corundum-type indium oxide [#167], +2.25% shear strain between [0001] and [1-100]; r2SCAN meta-GGA (remark: doubtful: two programs disagree under PBEsol); hole mass (harmonic mean over directions): 1.607 m_e
Cs2SiH6 [Fm-3m], -1% uniaxial strain along [001]; GGA-PBEsol (remark: doubtful: two programs disagree under PBEsol); hole mass (harmonic mean over directions): 1.615 m_e
Mg6GeO8 [Fm-3m], +1.6% biaxial strain in the (001) plane; BLYP (remark: doubtful); hole mass (harmonic mean over directions): 1.311 m_e
AgLi5O4 [#12]; PBEsol+D3; hole mass (harmonic mean over directions): 3.829 m_e
C4H4O2 [#4], at 0.5 GPa; rVV10 (remark: doubtful: two programs disagree under rVV10); hole mass (harmonic mean over directions): 3.037 m_e
Mg2SiS4 [P-3m1]; DFT-LDA; hole mass (harmonic mean over directions): 2.818 m_e
Al3ScBa2O8 [#143]; r2SCAN meta-GGA (remark: doubtful); hole mass (harmonic mean over directions): 3.997 m_e
SnH7N3O3 [P21/c]; r2SCAN meta-GGA; hole mass (harmonic mean over directions): 2.982 m_e
CB4Cl6O [R3m], +1.5% shear strain between [11-20] and [0001]; HSE06+D3 (remark: doubtful); hole mass (harmonic mean over directions): 4.307 m_e
Tl2O2ClBr [Pmm2]; rev-vdW-DF2 (remark: doubtful); hole mass (harmonic mean over directions): 1.641 m_e
PbZrO3 [R-3], +1.5% uniaxial strain along [0001]; GGA-PBEsol (remark: doubtful: it relaxed to a cell whose proportions differ from the given one's by over 8%); hole mass (harmonic mean over directions): 0.972 m_e; energy relative to the unstrained cell: -0.077 meV/atom; uniaxial stress, positive in tension: 0.133 GPa
carbon dioxide [#60], at 4.5 GPa; r²SCAN-L (remark: doubtful); hole mass (harmonic mean over directions): 2.445 m_e